Computed values

r²SCAN predicts that Sr3PdIn (C2/m, monoclinic) has a Pd-site Vzz of 7.44 ×10²¹ V/m², an asymmetry parameter η of the Pd EFG tensor of 0.14, an absolute value of eQV_zz/h at the palladium nucleus of 119 MHz, a max. NQR freq. (Pd) of 35.5 MHz, an In-site Vzz of -11.4 ×10²¹ V/m² and an asymmetry parameter η of the In EFG tensor of 0.47.
r2SCAN+rVV10 gives AgAuI2Cl2 (C2/c, monoclinic) an Au-site Vzz of -6.77 ×10²¹ V/m², an asymmetry parameter η of the Au EFG tensor of 0.16, an absolute value of eQV_zz/h at the gold nucleus of 89.5 MHz and a max. NQR freq. (Au) of 45.0 MHz.
r²SCAN gives CaLaNiAu (Amm2) a La-site Vzz of -3.13 ×10²¹ V/m² and an asymmetry parameter η of the La EFG tensor of 0.88.
r2SCAN+rVV10 predicts that Ba6AuAs2N (P2_1/c, monoclinic) has an Au-site Vzz of -35.9 ×10²¹ V/m², an asymmetry parameter η of the Au EFG tensor of 0.25, an absolute value of eQV_zz/h at the gold nucleus of 474 MHz and a max. NQR freq. (Au) of 240 MHz.
r²SCAN predicts that AuTi5N4 (R-3m, rhombohedral) has an Au-site Vzz of -25.3 ×10²¹ V/m², an asymmetry parameter η of the Au EFG tensor of 0.00, an absolute value of eQV_zz/h at the gold nucleus of 335 MHz and a max. NQR freq. (Au) of 168 MHz.
r²SCAN predicts that AcIrBeN (P4/nmm, tetragonal) has an Ac-site Vzz of 1.54 ×10²¹ V/m², an Ir-site Vzz of 20.3 ×10²¹ V/m², an asymmetry parameter η of the Ir EFG tensor of 0.00, an absolute value of eQV_zz/h at the iridium nucleus of 400 MHz and a max. NQR freq. (Ir) of 200 MHz.
r2SCAN+rVV10 predicts that Rb4AgAuAs2 (C2/m, monoclinic) has an Au-site Vzz of -51.4 ×10²¹ V/m², an asymmetry parameter η of the Au EFG tensor of 0.10, an absolute value of eQV_zz/h at the gold nucleus of 679 MHz and a max. NQR freq. (Au) of 340 MHz.
r²SCAN gives Sc4AuSiN (Cmcm, orthorhombic) an Au-site Vzz of 50.4 ×10²¹ V/m², an asymmetry parameter η of the Au EFG tensor of 0.22, an absolute value of eQV_zz/h at the gold nucleus of 667 MHz and a max. NQR freq. (Au) of 336 MHz.
r²SCAN gives Zr3PdPt2ZnIn2 (Amm2) a Pt-site Vzz of 34.0 ×10²¹ V/m² and an asymmetry parameter η of the Pt EFG tensor of 0.32.
r²SCAN gives PtCuAuIn (I-4m2, tetragonal) a Pt-site Vzz of 5.62 ×10²¹ V/m² and an asymmetry parameter η of the Pt EFG tensor of 0.00.
r2SCAN+rVV10 predicts that CsAuP (Cmce, orthorhombic) has an Au-site Vzz of -71.1 ×10²¹ V/m² and an asymmetry parameter η of the Au EFG tensor of 0.26.
r2SCAN+rVV10 gives Fr2PtSb (Amm2) a Pt-site Vzz of -33.5 ×10²¹ V/m² and an asymmetry parameter η of the Pt EFG tensor of 0.03.